anatase titanium dioxide (I41/amd, No. 141), (Al_Ti–V_O) defect complex, charge +2, spin 1/2, about C1 symmetry, nucleus: Ti with 6 O at 1.82 to 2.11 Å, 2.11 Å from the atom with the most spin
functional: PBEsol on HSE06 geometries
remark: the defect's images may have set the spin's place
A_iso(⁴⁷Ti): 2.20 MHz
⁴⁷Ti anisotropic hyperfine coupling b (A∥ = a + 2b): -0.10 MHz
⁴⁷Ti quadrupolar coupling constant: 17.7 MHz
spin density integrated over the atom's Voronoi cell: -0.018 electrons

β-silicon nitride (P63/m, No. 176), (Ti_Si–H_i) defect complex, charge -2, spin 1/2, about Cs symmetry, nucleus: Ti with 1 H at 1.78 Å and 4 N at 1.93 to 2.07 Å, part of the defect and with the most spin
functional: PBEsol on HSE06 geometries
remark: transition-metal guests' couplings missed their lab check; much of the isotropic part may be the PAW potential's error; the orbital term is left out, and may be large
A_iso(⁴⁷Ti): 27.4 MHz

tetragonal strontium titanate, Cu_Ti, charge -1, spin 1, about C1 symmetry, nucleus: Ti with 6 O at 1.91 to 2.01 Å, 3.9 Å from the atom with the most spin, mean of 3 alike
functional: DD-PBE0 on HSE06 geometries
remark: hardly checked against measurements for such a metal; some of the distortion may be the host's own
A_iso(⁴⁷Ti): -4.35 MHz
⁴⁷Ti anisotropic hyperfine coupling b (A∥ = a + 2b): -0.95 MHz

cassiterite (tin dioxide), Ti_Sn, charge +1, spin 1/2, about C2v symmetry, nucleus: Ti with 6 O at 1.85 to 2.21 Å, part of the defect, 2.21 Å from the atom with the most spin
functional: r²SCAN on HSE06 geometries
remark: transition-metal guests' couplings missed their lab check; in a test radical the isotropic part was over 25% off the all-electron value
A_iso(⁴⁷Ti): 2.96 MHz
⁴⁷Ti anisotropic hyperfine coupling b (A∥ = a + 2b): -0.15 MHz

silicon, Ti_i, charge +2, spin 1, about C3v symmetry, nucleus: Ti with 10 Si at 2.48 to 2.81 Å, part of the defect and with the most spin
functional: r²SCAN on HSE06 geometries
remark: transition-metal guests' couplings missed their lab check; much of the isotropic part may be the PAW potential's error; the orbital term is left out, and may be large; in a test radical the isotropic part was over 25% off the all-electron value
A_iso(⁴⁷Ti): -5.68 MHz

monoclinic hafnium oxide (P21/c, No. 14), (Ti_Hf–H_i) defect complex, charge 0, spin 1/2, about C1 symmetry, nucleus: Ti with 7 O at 2.08 to 2.20 Å and 1 H at 2.20 Å, part of the defect and with the most spin
functional: DD-PBE0 on HSE06 geometries
remark: transition-metal guests' couplings missed their lab check; much of the isotropic part may be the PAW potential's error; the orbital term is left out, and may be large
A_iso(⁴⁷Ti): 43.7 MHz

gallium nitride, Ti_i, charge +2, spin 1, about C3v symmetry, nucleus: Ti with 6 N at 2.12 to 2.34 Å and 6 Ga at 2.34 to 2.65 Å, part of the defect and with the most spin
functional: DD-PBE0 on HSE06 geometries
remark: transition-metal guests' couplings missed their lab check; much of the isotropic part may be the PAW potential's error; the orbital term is left out, and may be large
A_iso(⁴⁷Ti): 28.8 MHz

monoclinic ZrO2 (P21/c), Ti on Zr's site, charge +1, spin 1/2, about C1 symmetry, nucleus: Ti with 7 O at 1.86 to 2.29 Å, part of the defect, 2.07 Å from the atom with the most spin
functional: DD-PBE0 on HSE06 geometries
remark: transition-metal guests' couplings missed their lab check; a lower, rearranged state exists; much of the isotropic part may be the PAW potential's error; the orbital term is left out, and may be large
A_iso(⁴⁷Ti): 3.08 MHz

4H-silicon carbide, Ti_Si, 4H polytype, charge -1, spin 1/2, on the quasi-cubic site of Si, about C1 symmetry, nucleus: Ti with 4 C at 2.02 to 2.12 Å, part of the defect and with the most spin
functional: PBEsol on HSE06 geometries
remark: transition-metal guests' couplings missed their lab check; not fully relaxed; sensitive to the k-mesh; much of the isotropic part may be the PAW potential's error; the orbital term is left out, and may be large
A_iso(⁴⁷Ti): 15.6 MHz

bixbyite In2O3 (Ia-3), Ti on In's site next to interstitial O, charge 0, spin 1/2, on the In site with 6 O at a mean 2.19 Å, about C1 symmetry, nucleus: Ti with 7 O at 1.85 to 2.23 Å, part of the defect, 1.85 Å from the atom with the most spin
functional: DD-PBE0 on HSE06 geometries
remark: transition-metal guests' couplings missed their lab check; this charge is never the stable one; much of the isotropic part may be the PAW potential's error; the orbital term is left out, and may be large
A_iso(⁴⁷Ti): 3.95 MHz

sinoite (disilicon dinitride oxide), Ti_Si, charge -1, spin 1/2, about C1 symmetry, nucleus: Ti with 1 O at 1.84 Å and 3 N at 1.95 to 1.97 Å, part of the defect and with the most spin
functional: PBEsol on HSE06 geometries
remark: transition-metal guests' couplings missed their lab check; much of the isotropic part may be the PAW potential's error; the orbital term is left out, and may be large
A_iso(⁴⁷Ti): 25.7 MHz

HfZrO4 (Pc), Ti on Hf's site, polar orthorhombic phase, Hf and Zr in alternate (001) planes, charge -1, spin 1/2, about C1 symmetry, nucleus: Ti with 7 O at 2.03 to 2.42 Å, part of the defect and with the most spin
functional: HSE06 hybrid DFT
remark: transition-metal guests' couplings missed their lab check; much of the isotropic part may be the PAW potential's error; the orbital term is left out, and may be large
A_iso(⁴⁷Ti): 44.3 MHz